Crystal & System & Theory & Remark & ΔE$_r$ for non-interacting reactants going to non-interacting products [eV] \\
\hline
bare Ru(0001) surface & reaction [C6H13S]* + HfCl4 → Cl* + [C6H13S]HfCl3 at a full inhibitor layer of hexanethiol (bound by HexSH → C6H13S* + ½ H2; 5.7 per nm²), A = 1.57 nm² per cell & rev-vdW-DF2//r2SCAN+rVV10 & not checked against measurements; the separated products may be too high & 1.84 \\